Calculated properties

SCAN run on B2 MgAu (space group Pm-3m, #221) finished: N(E) within ~0.2 eV of EF = 0.255 states/eV per atom, avg. Fermi velocity vF = 13.73 10⁵ m/s
PBEsol run on CuSnCd2Se4 (space group C2/m, #12), at 12 GPa finished: N(E) within ~0.2 eV of EF = 0.288 states/eV per atom
WC run on B2 AlNi (space group Pm-3m, #221) finished: N(E) within ~0.2 eV of EF = 0.418 states/eV per atom, avg. Fermi velocity vF = 7.292 10⁵ m/s
PW91 run on PdFe (space group Pm-3m, #221) (remark: not the ground state) finished: N(E) within ~0.2 eV of EF = 1.341 states/eV per atom, avg. Fermi velocity vF = 3.007 10⁵ m/s, spin polarization near EF = -83.61 %, maximum local spin moment = 2.927 Bohr magnetons; vs experiment: PdFe (CuAuI type, P4/mmm): ordered moment = 2.85 μB (for Fe)
PBE run on KLaBi (space group I4/mmm, #139), +2.25% shear strain between [001] and [100] finished: N(E) within ~0.2 eV of EF = 0.637 states/eV per atom, strain energy per atom = 0.526 meV/atom, tangential stress = 0.185 GPa
LDA run on PdTa2S2Se4 (space group C2/m, #12), +2% biaxial strain in the (010) plane finished: N(E) within ~0.2 eV of EF = 0.195 states/eV per atom
PBE run on layered perovskite Sr2MoO4 (space group I4/mmm), at 6 GPa finished: N(E) within ~0.2 eV of EF = 0.336 states/eV per atom
PBEsol run on ZrWC2 (space group P-6m2, #187), +2.4% uniaxial strain along [1-100], other dimensions held finished: N(E) within ~0.2 eV of EF = 0.651 states/eV per atom, avg. Fermi velocity vF = 3.024 10⁵ m/s, strain energy per atom = 9.516 meV/atom, uniaxial stress (tension positive) = 11.10 GPa